{"compound": "PbS", "space_group": "P63/mmc, #194", "system": "atoms initially in the NiAs-type arrangement", "method": "r2SCAN+rVV10", "density [g/cm³]": 7.470, "mean distance to the nearest neighbour [Å]": 2.990, "lattice constant a [Å]": 4.095, "lattice constant c [Å]": 7.323, "shortest distance from Pb to another atom [Å]": 2.990, "measured": "PbS (cubic, Fm-3m): density = 7500 kg/m³ (299 K)"}
{"compound": "TlAgI2", "space_group": "P4/mmm", "method": "DFT (PBEsol)", "density [g/cm³]": 7.776, "mean distance to the nearest neighbour [Å]": 3.348, "lattice constant a [Å]": 3.874, "lattice constant c [Å]": 8.053, "mean distance from the Ag site to its 8 nearest neighbours [Å]": 3.293}
{"compound": "cubic perovskite CsMgF3", "system": "+1.6% equibiaxial strain in (001)", "method": "DFT (PBEsol)", "density [g/cm³]": 4.808, "mean distance to the nearest neighbour [Å]": 2.262, "shortest distance from Cs to its first shell of neighbours [Å]": 2.954, "longest distance from Cs to its first shell of neighbours [Å]": 2.998, "strain normal to the (001) plane [%]": -1.424}
{"compound": "Y2TaNbO8", "space_group": "Immm, #71", "method": "r2SCAN meta-GGA", "density [g/cm³]": 6.045, "mean distance to the nearest neighbour [Å]": 2.021, "lattice constant a [Å]": 6.460, "lattice constant b [Å]": 6.915, "lattice constant c [Å]": 7.129, "mean distance from the Y site to its 6 nearest neighbours [Å]": 2.242}
{"compound": "Sr2HfZrO6", "space_group": "Fm-3m", "method": "DFT (PBEsol)", "density [g/cm³]": 6.446, "mean distance to the nearest neighbour [Å]": 2.222, "lattice constant a [Å]": 8.230, "mean distance from the Zr site to its 6 nearest neighbours [Å]": 2.067}
{"compound": "La2O3", "space_group": "Pbcn", "method": "DFT (PBEsol)", "density [g/cm³]": 6.449, "mean distance to the nearest neighbour [Å]": 2.369, "lattice constant a [Å]": 8.840, "lattice constant b [Å]": 6.141, "lattice constant c [Å]": 6.181, "mean distance from the La site to its 6 nearest neighbours [Å]": 2.434, "measured": "La2O3 (P-3m1): density = 6.51 g/cm³ (theoretical full density)"}
{"compound": "Ta3VO10", "space_group": "Pm, #6", "method": "DFT (PBE)", "density [g/cm³]": 6.550, "mean distance to the nearest neighbour [Å]": 1.888, "lattice constant a [Å]": 3.866, "lattice constant b [Å]": 3.832, "lattice constant c [Å]": 12.90, "β of the conventional cell [°]": 90.24}
{"compound": "HfZr2NbO8", "space_group": "Pmm2, #25", "method": "DFT (PBE)", "density [g/cm³]": 7.150, "mean distance to the nearest neighbour [Å]": 2.065, "lattice constant a [Å]": 3.600, "lattice constant b [Å]": 3.600, "lattice constant c [Å]": 10.43, "mean distance from the Nb site to its 4 nearest neighbours [Å]": 2.047}
{"compound": "Li6SiTe", "space_group": "Pmmm", "method": "DFT (PBEsol)", "density [g/cm³]": 1.665, "mean distance to the nearest neighbour [Å]": 2.509, "lattice constant a [Å]": 4.677, "lattice constant b [Å]": 5.156, "lattice constant c [Å]": 8.159, "mean distance from the Li site to its first shell of neighbours [Å]": 2.693}
{"compound": "RuNi2Ge6", "space_group": "P-3m1, #164", "method": "DFT (PBEsol)", "density [g/cm³]": 7.695, "mean distance to the nearest neighbour [Å]": 2.462, "lattice constant a [Å]": 4.058, "lattice constant c [Å]": 9.898, "mean distance from the Ge site to its first shell of neighbours [Å]": 2.677}
{"compound": "PbSrHf2O6", "space_group": "P4/mmm, #123", "method": "DFT (PBEsol)", "density [g/cm³]": 9.016, "mean distance to the nearest neighbour [Å]": 2.217, "lattice constant a [Å]": 5.796, "lattice constant c [Å]": 4.100, "mean distance from the Pb site to its 12 nearest neighbours [Å]": 2.913}
{"compound": "InSbO2Te2", "space_group": "Cmmm, #65", "method": "DFT (PBE)", "density [g/cm³]": 6.191, "mean distance to the nearest neighbour [Å]": 2.454, "lattice constant a [Å]": 6.969, "lattice constant b [Å]": 12.47, "lattice constant c [Å]": 3.233, "mean distance from the Te site to its 2 nearest neighbours [Å]": 3.190}
{"compound": "Ga4Al2P3Sb3", "space_group": "P-4m2", "system": "P-4m2 order with 22% unlike pairs", "method": "DFT (PBE)", "density [g/cm³]": 4.360, "mean distance to the nearest neighbour [Å]": 2.492, "lattice constant a [Å]": 4.139, "lattice constant c [Å]": 17.59}
{"compound": "BiCl3", "space_group": "P63/m", "method": "r2SCAN meta-GGA", "density [g/cm³]": 4.961, "mean distance to the nearest neighbour [Å]": 2.818, "lattice constant a [Å]": 7.826, "lattice constant c [Å]": 3.980, "mean distance from the Bi site to its 9 nearest neighbours [Å]": 2.935, "measured": "BiCl3 (phase not stated): density = 4.75 g/cm³ (298 K)"}
{"compound": "CuMnV2Se7", "space_group": "C2, #5", "method": "DFT (PBEsol)", "density [g/cm³]": 5.167, "mean distance to the nearest neighbour [Å]": 2.359, "lattice constant a [Å]": 7.267, "lattice constant b [Å]": 10.73, "lattice constant c [Å]": 6.426, "β of the conventional cell [°]": 97.36}
{"compound": "B1 BaSe", "method": "DFT (PBE)", "density [g/cm³]": 4.809, "mean distance to the nearest neighbour [Å]": 3.342, "lattice constant a [Å]": 6.685, "mean distance from the Se site to its 6 nearest neighbours [Å]": 3.342, "measured": "density = 5.02 g/cm³ (cubic, 298 K), a = 6.6 Å (cubic, 298 K)"}
{"compound": "SnSi2Ge3", "space_group": "Cc, #9", "method": "DFT (PBE)", "density [g/cm³]": 4.470, "mean distance to the nearest neighbour [Å]": 2.462, "lattice constant a [Å]": 7.092, "lattice constant b [Å]": 12.31, "lattice constant c [Å]": 7.083, "β of the conventional cell [°]": 109.2}
{"compound": "Cd7ZnTe8", "space_group": "P3m1, #156", "method": "DFT (PBEsol)", "density [g/cm³]": 5.813, "mean distance to the nearest neighbour [Å]": 2.776, "lattice constant a [Å]": 4.545, "lattice constant c [Å]": 29.91, "mean distance from the Te site to its 4 nearest neighbours [Å]": 2.791}
{"compound": "marcasite-type CoSb2", "method": "DFT (PBEsol)", "density [g/cm³]": 8.550, "mean distance to the nearest neighbour [Å]": 2.515, "lattice constant a [Å]": 5.548, "lattice constant b [Å]": 6.330, "lattice constant c [Å]": 3.345, "mean distance from the Co site to its 6 nearest neighbours [Å]": 2.521, "measured": "CoSb2 (P21/c): density = 8.34 g/cm³ (300 K)"}
{"compound": "Ga2BAsSb2", "space_group": "I-4m2, #119", "method": "DFT (PBEsol)", "density [g/cm³]": 6.866, "mean distance to the nearest neighbour [Å]": 2.457, "lattice constant a [Å]": 5.085, "lattice constant c [Å]": 8.767, "mean distance from the B site to its 6 nearest neighbours [Å]": 2.515}
{"compound": "AuBi2", "space_group": "P6/mmm, #191", "method": "DFT (PBE)", "density [g/cm³]": 12.21, "mean distance to the nearest neighbour [Å]": 3.160, "lattice constant a [Å]": 5.528, "lattice constant c [Å]": 3.160, "mean distance from the Au site to its 14 nearest neighbours [Å]": 3.504}
{"compound": "ilmenite CdSnO3", "space_group": "R-3, #148", "method": "DFT (PBEsol)", "density [g/cm³]": 7.097, "mean distance to the nearest neighbour [Å]": 2.095, "lattice constant a [Å]": 5.493, "lattice constant c [Å]": 14.99, "shortest distance from Sn to another atom [Å]": 2.062, "measured": "a = 5.453, c = 14.96 Å (ilmenite, 298 K); CdSnO3 (perovskite type, Pnma): density = 7.615 g/cm³ (X-ray cell volume)"}
{"compound": "rock-salt RbBr", "method": "r2SCAN meta-GGA", "density [g/cm³]": 3.305, "mean distance to the nearest neighbour [Å]": 3.463, "lattice constant a [Å]": 6.927, "mean distance from the Br site to its 6 nearest neighbours [Å]": 3.463, "measured": "density = 3.35 g/cm³ (face-centred cubic), a = 6.85 Å (rock-salt, 298 K)"}
{"compound": "TiMoN2", "space_group": "P-6m2, #187", "method": "r2SCAN meta-GGA", "density [g/cm³]": 7.348, "mean distance to the nearest neighbour [Å]": 2.138, "lattice constant a [Å]": 2.877, "lattice constant c [Å]": 5.416, "mean distance from the Ti site to its 6 nearest neighbours [Å]": 2.153}